Compound  Space group  Case  Method  Remark  Result
monoclinic Ge₈Se₂TeS₅  Cm  -  evGW@r²SCAN  doubtful  calculated band gap 0.4 eV
TiNi3Zn2  P-3m1  (10-10) surface, 3.5 Å film  r²SCAN+rVV10  -  work function 3.8 eV
tetragonal cupric oxide (CuO)  P4₂/mmc  point defect F_{O}, 5% F doping  PBEsol  -  density of states within about 0.4 eV of the Fermi level 0.588 states/eV per atom
Mg14NiSn  P-6m2  neutral B interstitial, 32-atom cell  LDA  -  density of states within about 0.4 eV of the Fermi level 0.390 states/eV per atom
MnFeGe  Pmmn  (010) surface, 9.4 Å film  HSE06  -  calculated band gap 0.0 eV
rhombohedral Nb₂Mn₃Pt  R3̄m  point defect Ag_{Pt}, 1 out of 4  HSE06  doubtful: the cell isn't fully relaxed  substitution energy 2.8 eV
Tl3SeF  P21/m  -  PET-MAD-S 1.6 (machine-learned potential)  without LO-TO splitting  highest zone-center phonon frequency 237 cm-1
HfZrNb2N4  P3m1  Bi substituting for Nb (site 1 of 2), 1 in 8  PBEsol  -  density of states within about 0.4 eV of the Fermi level 0.288 states/eV per atom